## Ac2AgO4 (I4/mmm)
DFT (r2SCAN) results
density: 9.16 g/cm³
energy above competing phases: 199 meV/atom
cohesive energy: 5.55 eV/atom
states at Fermi level: 0.13 per eV per atom